Crystal; Space group; System; Theory; Remark; Result
a-In–Ga–Zn–O with cation ratio In:Ga:Zn = 3:2:1; -; In atom (bonded to 6 O at 2.07 to 2.33 Å), defect-free, quenched sample 6; HSE06 on r2SCAN geometries; "such values missed their lab check, which had only other elements; a learned potential made the glass"; ¹¹⁵In nuclear quadrupole coupling constant (C_Q) 187 MHz
bare Ru(0001) surface; -; "surface Ru atom (bonded to 9 Ru, and to 2 C of the adsorbate; 0.1 Å above the adsorbate-free surface's top heavy atom) beside intact adsorbed 2,2,6,6-tetramethyl-3,5-heptanedione (enol), coverage 0.63 per nm²"; r2SCAN ΔSCF on r2SCAN+rVV10 geometries; its lab check passed, but had no case like this; "EB(Ru 3d5/2) (EF = 0, calibrated to one experimental line) 279.68 eV; EB(Ru 3d5/2) − EB(substrate Ru 3d5/2) -0.32 eV; initial-state term of ΔEB(Ru 3d5/2) relative to the substrate line -0.35 eV; core-hole screening contribution to the Ru 3d5/2 BE shift relative to the substrate signal 0.03 eV"
tetragonal Ru2Al3; I4/mmm; Sc diffusing by the vacancy mechanism, on Ru's site, paired with a vacancy of Ru; DFT (r2SCAN); "not checked against measurements; a structure wasn't relaxed in its final electronic state"; impurity–vacancy binding energy (positive if attractive) 0.43 eV
second transition state for hydrolysis of the Ge–Si bond in the SiGe cluster model Ge(SiH3)(OH)F-SiH3 in water; -; "3 further explicit waters, in pure water, associative path; at this point: Ge-Si breaks"; ωB97M-V/SMD//B3LYP-D4; -; "Ge(central)–Si(leaving) Wiberg index 0.08; partial charge on the central Ge from IAO population analysis 1.35 e; net atomic charge of the leaving Si from IAO population analysis -0.27 e"
clean platinum (111) surface; -; ordered monolayer of the phosphonic acid C12H27O3P (R-PO(OH)2 → RPO3* + H2, R = dodecyl); r2SCAN+rVV10 on rev-vdW-DF2 geometries; "not checked against measurements; a small difference, which magnifies errors"; "reaction energy per additional molecule as coverage goes from 3.75 to 4.28 nm⁻² (negative if favourable) -1.6 eV; reaction energy per additional molecule as coverage goes from 4.28 to 5.00 nm⁻² (negative if favourable) -0.6 eV"
amorphous ternary oxide containing indium and gallium in a mole ratio of 1 to 5; -; Ga atom (bonded to 6 O at 1.80 to 2.23 Å), defect-free, quenched sample 5; HSE06 on r2SCAN geometries; "such values missed their lab check; a learned potential made the glass"; ⁷¹Ga quadrupolar coupling constant C_Q -39.6 MHz
amorphous In-Zn oxide (In:Zn = 1:1); -; In atom (bonded to 5 O at 2.04 to 2.34 Å), defect-free, quenched sample 7; HSE06 on r2SCAN geometries; "such values missed their lab check, which had only other elements; a learned potential made the glass"; ¹¹⁵In nuclear quadrupole coupling constant (C_Q) -369 MHz
cubic CoAl (cobalt monoaluminide); Pm-3m; in biaxial tension in (111), equal strains in the plane, free along its normal; DFT (r2SCAN); -; biaxial elastic modulus M at small strain 471 GPa
Ge(111), with one H on each top Ge atom; -; etch step I(g) → I (on the site's own Ge), with none of the surface's bonds parted (the first reaction of I• near the Ge-Ge back bond of (*Ge)3GeI), 1.25 nm² cell; rev-vdW-DF2//r2SCAN+rVV10; "r2SCAN+rVV10 missed its lab check on barriers; a barrierless path may exist; a lower path may exist; another bond may react more easily; its electronic state is in doubt; semilocal DFT tends to lower or remove radicals' barriers; the saddle may be that of another motion"; ΔE‡ relative to the adsorbed state 0.17 eV
pristine TiN(100); -; Cl atom (bonded to Si) of intact adsorbed SiH3Cl, coverage 0.86 per nm²; r2SCAN on r2SCAN+rVV10 geometries; "at best metastable, as a reacted form is lower; the hole is probably overscreened in this small cell; a charge-transfer final state, so the main line may lie higher"; "QTAIM charge of Cl in the presence of the core hole, including the hole's charge -0.04 e; Bader electron gain ΔN of the adsorbate in response to core ionization (overestimates the transferred charge) 0.41"
polar orthorhombic (Pca21) HfO2 with Sc on 12.5% of the cation sites and W on 6.25% of the cation sites; -; stress-free, one quasi-random Hf26Sc4W2O64 cell, uniform polarization reversal with the polar and spacer layers swapping roles; r2SCAN+rVV10; another path to the same state is lower; "transition-state cell volume normalised by the number of cation sites 34.97 Å³; calculated bandgap (at the transition state) 3.17 eV"
the reaction HCHO* → HCO* + H* on Rh(111) precovered with 1.3 hfac per nm²; -; 1.57 nm² cell, hfac: hexafluoroacetylacetonate; rev-vdW-DF2; "this method missed its lab check on clean surfaces' barriers; the clean surface's cell may differ in width"; ΔEa,app (covered − clean), with gas-phase reference states -0.07 eV
GeSi3; P-4m2; Ce on Si's site, an ordered alloy, on the 2g site with 2 Si + 2 Ge neighbours at a mean 2.38 Å; DD-RSH-CAM; this method missed its lab check; "max. stable charge state q 1 e; lower end of the stable charge-state range -1 e"
ZB gallium monoarsenide; -; S at the As position neighboring an As vacancy (S_{As}–V_{As}), net spin 0 μB at charge +2 and 1 μB at charge +1; DD-r2SCAN; "one charge is never the lowest (negative U); the pair isn't bound at some charges"; "(2+/1+) level relative to the valence band maximum 0.51 eV; (2+/1+) level's depth below the conduction band minimum 0.83 eV"
low-density SiO2 glass; -; reaction Si-O + NH3 → Si-NH2 + H-O of one molecule with one Si-O bond, at one 1.61 Å bond picked as typical, with the attacked Si bonded to 4 O, and the leaving O to 2 Si at an angle of 146° to the bond; PBE0-D3(BJ) on r2SCAN+rVV10 geometries; the glass is a bond-switching model; "calculated band gap at Γ of the host cell before the molecule is added 8.24 eV; calculated transition-state band gap at Γ 7.07 eV; calculated Γ-point band gap of the product supercell 6.77 eV"
a-In–Ga–Zn–O with cation ratio In:Ga:Zn = 1:2:1; -; "Zn atom (with a share of the trapped electrons; neighbours O at 2.00, 2.06 and 2.16 Å; nearest metal Zn at 2.53 Å; 6.23 Å from the defect) at interstitial H (charge -1; as a hydroxyl; nearest metals Ga at 2.5 Å, In at 2.7 Å, In at 3.0 Å, Ga at 3.1 Å and Zn at 3.1 Å)"; DFT (r2SCAN); "such values missed their lab check; a learned potential made the glass; it may ionize in a larger cell; metals trap two of the electrons, and in HSE06 such forms are almost never as stable as charge +1"; "⁶⁷Zn quadrupole coupling constant (C_Q) 19.3 MHz; EFG asymmetry parameter η 0.79"